formula  symmetry  theory  result
BaCoNiP2  I-4m2  PBEsol+DMFT  largest lasting moment of a d shell in the paramagnet 0.297 μB; largest instantaneous moment of a d shell 1.436 μB; mass enhancement of the quasiparticles 1.317
Al2AsGa2P2Sb  Pmm2, No. 25  DFT (LDA)  calculated band gap 0.49 eV
NbNi  P4/mmm  SOGGA11  density of states within about 0.2 eV of the Fermi level 0.919 states/eV per atom; mean Fermi velocity 4.306 10⁵ m/s; elastic constant C11 269.5 GPa; elastic constant C12 109.7 GPa; elastic constant C13 116.9 GPa; elastic constant C33 250.1 GPa
Be3CdZn2Te6  P3m1  GW (G0W0@HSE06)  calculated band gap 2.38 eV